intermetallic MnFe2Ni3(110) (Pmmm), thickness t = 6.1 Å | DFT (PBEsol) | D(E) averaged from about 0.2 eV below to about 0.2 eV above E_F: 0.949 states/eV per atom | spin polarization near the Fermi level: -47.24 % | maximum site-projected spin moment: 3.443 Bohr magnetons
InGa3Al2P6 (Pmm2), Zn substituting for Al, 1 in 4 | PW91 (remark: doubtful: it includes the strain energy of another functional's geometry) | substitution energy E_sub: 1.7 eV
L12 TiZn3(111) (Pm-3m), thickness t = 11.1 Å | WC (remark: doubtful: it includes the strain energy of another functional's geometry) | surface formation energy: 1.6 J/m2
Li6Cl5Br (P2/m), neutral Cl vacancy (V_Cl) (site 2 of 3), 24-atom cell, chemical potentials of the pure elements | MS2 (remark: doubtful: it includes the strain energy of another functional's geometry) | defect formation energy: 4.7 eV
sodium lithium selenide (Na3Li5Se4) (P-43m) | MACE-MPA-0 (machine-learned potential) | Debye temperature Θ_D from the average sound velocity: 277.1 K
AgCrS2 (R3m), neutral Ag vacancy, under -2% of biaxial strain in the (0001) plane, 28-atom cell | DFT (PBEsol) | computed widest band gap in the vicinity of the Fermi level: 0.315 eV | computed HOMO-LUMO gap: 0.000 eV
Ti4N4SO (Cm) | PW91 (remark: doubtful: it includes the strain energy of another functional's geometry) | formation energy per atom: -1.6 eV atom⁻¹
Hf2ZrS2Se4 (P3m1), S-site Cl (Cl_S) (next to 3 Hf), x_Cl = 12.5% | PBE+D3(BJ) (remark: doubtful) | cell spin magnetic moment: 0.158 Bohr magnetons | maximum site-projected spin moment: 0.026 Bohr magnetons